We ran r2SCAN on W4Mn [I4/m] and found that its total magnetic moment per atom is 0.40 Bohr magnetons per atom.

When K2RuBr6 [C2/m, no. 12] is calculated with r2SCAN+D3(BJ), the total magnetic moment per atom is 0.22 Bohr magnetons per atom.

When a FeCo5(101) slab [P4/mmm, no. 123] (film thickness 14.3 Å) is calculated with PBEsol, the total magnetic moment per atom is 1.79 Bohr magnetons per atom.

We ran HSE12s on a BaIrPdO6(11-20) slab [P312, no. 149] (film thickness 5.2 Å) and found that its total magnetic moment per atom is 0.11 Bohr magnetons per atom.

We ran GAM on a K2MnHgCl6(110) slab [P-1, no. 2] (film thickness 10.8 Å) (remark: not the ground state) and found that its total magnetic moment per atom is 0.50 Bohr magnetons per atom.

When the (110) surface of Heusler NbCo2Al [Fm-3m] (4.2 Å film) is calculated with PBEsol, the total magnetic moment per atom is 0.00 Bohr magnetons per atom.

When a RhCoNiAl3(110) slab [P4mm, no. 99] (film thickness 4.1 Å) is calculated with BEEF-vdW, the total magnetic moment per atom is 0.00 Bohr magnetons per atom.

We ran PBEsol on the (101) surface of Zr3RuFe2 [P4/mmm] (12.0 Å film) (remark: doubtful) and found that its total magnetic moment per atom is 0.10 Bohr magnetons per atom.

We ran r2SCAN+D3(BJ) on a free-standing 2D crystal of DySBr [Pmmn, no. 59] (2-layer stack) and found that its total magnetic moment per atom is 1.67 Bohr magnetons per atom.

When UCuGa [P63/mmc, no. 194] is calculated with r2SCAN, the total magnetic moment per atom is 0.93 Bohr magnetons per atom.

We ran r2SCAN on Co3Pt3Ni2 [Immm] and found that its total magnetic moment per atom is 1.09 Bohr magnetons per atom.

We ran HSE06 on a Fe2Co3Ni2(100) slab [C2/m, no. 12] (film thickness 3.8 Å) and found that its total magnetic moment per atom is 2.02 Bohr magnetons per atom.

We ran r2SCAN+rVV10 on the (010) surface of Ti4FeNi [Cmmm] (14.3 Å film) (remark: doubtful) and found that its total magnetic moment per atom is 0.31 Bohr magnetons per atom.

When an Ir3CoSi2(110) slab [Pmc21, no. 26] (film thickness 6.9 Å) is calculated with HSE06, the total magnetic moment per atom is 0.33 Bohr magnetons per atom.

We ran HSE12s on the (110) surface of CoPdNi2 [P4/mmm] (7.3 Å film) (remark: doubtful: the cells may be in different spin or electronic states, so their differences needn't come from the stated change) and found that its total magnetic moment per atom is 1.12 Bohr magnetons per atom.

We ran MS-PBEl on a Co3Al(11-20) slab [P-6m2, no. 187] (film thickness 7.7 Å) and found that its total magnetic moment per atom is 1.20 Bohr magnetons per atom.

When Ti3VO6 [R3, no. 146] is calculated with r2SCAN, the total magnetic moment per atom is 0.10 Bohr magnetons per atom.

When EuCu2Ga2 [P4/nmm, no. 129] is calculated with r2SCAN, the total magnetic moment per atom is 1.40 Bohr magnetons per atom.

We ran PBEsol on the (010) surface of CeP2 [P21/c] (6.2 Å film) and found that its total magnetic moment per atom is 0.10 Bohr magnetons per atom.

When a Pt4NiAu(110) slab [P4/mmm, no. 123] (film thickness 7.8 Å) is calculated with HSE06, the total magnetic moment per atom is 0.34 Bohr magnetons per atom.

When ordered Ni5Si0.5Ge0.5 [P-1, no. 2] is calculated with r2SCAN, the total magnetic moment per atom is 0.27 Bohr magnetons per atom.

When a Co2Ge3O8(100) slab [C2/m, no. 12] (film thickness 14.3 Å) is calculated with PBEsol, the total magnetic moment per atom is 0.46 Bohr magnetons per atom.

When the (010) surface of BaMnF4 [Cmc21] (7.5 Å film) is calculated with r2SCAN+rVV10 (remark: not the ground state), the total magnetic moment per atom is 0.83 Bohr magnetons per atom.

When LiAgMn2Zr2S8 [Imm2] is calculated with LDA (remark: not the ground state), the total magnetic moment per atom is 0.56 Bohr magnetons per atom.